At the PBEsol level, the B2 AlPd (110) surface [Pm-3m, no. 221] (8.6 Å film) shows a work function of 4.80 eV. According to PW91, PrSi2Zn3 [P6/mmm, no. 191] has a computed E_gap of 0.00 eV. According to PBE, the neutral Al vacancy (VAl) in cubic AlF3 (32-atom cell) has a cell spin magnetic moment of 3 μ_B and a maximum local spin moment of 0.380 μ_B. At the LDA level, ordered Sn0.5625Si0.4375 [Cm, no. 8] (remark: doubtful: it includes the strain energy of another functional's geometry) shows an E_form of 0.14 eV per atom.